Simulation summary

With CCSD(T)//ωB97X-D3(BJ), we obtain for the gas-phase dissociative electron attachment e⁻ + VH(vinyl)3 → V(vinyl)3 + H⁻ (remark: not checked against measurements; some of this molecule's thresholds have a large triples correction) a thermochemical threshold energy at 0 K of 1.39 eV. Calculations on a Ga atom (bonded to 4 O; 3.19 Å from the defect) at interstitial H (charge -1; as a hydroxyl; nearest metals Ga at 2.5 Å, Ga at 2.6 Å, Ga at 2.9 Å, Ga at 3.2 Å and Ga at 3.2 Å) in amorphous Ga₂O₃ with r2SCAN (remark: such values missed their lab check; a learned potential made the glass; it may ionize in a larger cell; metals trap two of the electrons) yield a quadrupole coupling C_Q of ⁷¹Ga of -15.0 MHz and a field-gradient asymmetry η of 0.81. Calculations on an In atom (bonded to 6 O at 2.14 to 2.37 Å) in amorphous In-Zn mixed oxide with a molar In-to-Zn ratio of 1:1 (defect-free, quenched sample 6) with LAK on r2SCAN geometries (remark: such values missed their lab check, which had only other elements; a learned potential made the glass) yield a quadrupole coupling C_Q of ¹¹⁵In of -109 MHz. With r2SCAN+rVV10, we obtain for the etch step *Hf + *OH + HF(g) + HF(g) → *Hf-F + HF(g) + H2O(g) (HF turning OH into H2O, with a second HF as the proton's relay) on hydroxylated monoclinic HfO₂ (1̄11) surface with 2.3 terminal OH/nm² and 2.3 bridging OH/nm² (1.31 nm² cell) (remark: not checked against measurements; a better way to the gas may need less) a desorption energy of both gaseous products of 2.53 eV. With r2SCAN-D4/SMD//B3LYP-D4, we obtain for the oxidation of the Ge–Si bond in the SiGe cluster model Ge(SiH₃)F₂-SiH₃ by HO₂⁻ in water (3 further explicit waters, etchant at 1 mol/L, multistep oxidation) (remark: this method missed its lab check; the change with temperature is unreliable; rough, as its top isn't a saddle; ωB97M-V's barriers for Ge and SiGe are far above those from measured etch rates) a log10 of the Eyring rate per bond in s⁻¹ (80 °C, 1 mol/L of etchant) of 4.6. With r2SCAN molecular dynamics, we obtain for the recoil ejection of W from the surface of (110) surface of tungsten, initially bare, with 10.6 oxygen atoms added per square nanometer (kick along the outward normal to the W atom, which has 10 W-W and 3 W-O bonds to the surface and lies 1.16 Å below the highest atom, 0.85 nm² cell at 0 K, one trajectory after a recoil of 17.97 eV) a gain in potential energy (at 107.4 fs) of 12.21 eV, a gain in potential energy (at 132.34 fs) of 13.35 eV, a gain in potential energy (at 164.15 fs) of 13.75 eV, a gain in potential energy (at 198.2 fs) of 14.54 eV and a gain in potential energy (at 233.77 fs) of 14.03 eV. With r2SCAN with half a core hole, we obtain for an O atom (of a hydroxyl; neighbours Ga at 2.10 Å (which has 6 O), In at 2.29 Å (6 O), Zn at 2.32 Å (5 O); H at 0.989 Å; 0.99 Å from the defect) at interstitial H (charge +1; as a hydroxyl; nearest metals Ga at 2.5 Å, Zn at 2.6 Å, Zn at 2.8 Å, In at 2.9 Å and In at 2.9 Å) in amorphous In-Ga-Zn oxide (In:Ga:Zn = 2:3:1) (1 eV broadening, energy scale calibrated to ZnO's measured peak) (remark: not checked against measurements; a learned potential made the glass) a peak cross-section of the O K-edge absorption (1st of 2 peaks) of 0.78 Mb and a peak cross-section of the O K-edge absorption (2nd of 2 peaks) of 1.68 Mb. Calculations on As on Si's site next to B on C's site in 4H-SiC (P63mc) (4H polytype, charge +1, spin 1/2, on the quasi-cubic site of C and the quasi-cubic site of Si, about C1 symmetry, nucleus: As with 3 C at 1.93 Å and 1 B at 1.94 Å, part of the defect, 1.94 Å from the atom with the most spin) with PBEsol on HSE06 geometries (remark: probably depends on the cell's size; the isotropic part lacks core polarization; in a test radical the isotropic part was over 25% off the all-electron value) yield an isotropic ⁷⁵As hyperfine coupling a of -28.4 MHz and an axial ⁷⁵As hyperfine coupling b (A∥ = a + 2b) of -1.04 MHz.